## tetragonal zirconium dioxide (ZrO2) (space group P42/nmc, #137), (100) slab, thickness t = 7.2 Å
rigid-ion Morse (force field) results
remark: doubtful
E_surf: 2.43 J/m²
experiment: ZrO2 (tetragonal, P42/nmc): mean surface energy 0.9 J/m² (nanostructure, surface enthalpy, nanocrystalline samples, area from XRD crystallite size, oxide melt solution calorimetry)

## InGaSb2 (space group P3m1)
PET-OMat-S (machine-learned potential) results
G_VRH: 20.90 GPa
Hill-averaged Young's modulus: 53.17 GPa
elastic stiffness c11: 68.31 GPa
elastic stiffness c12: 27.70 GPa
elastic stiffness c13: 19.07 GPa
elastic stiffness c33: 81.37 GPa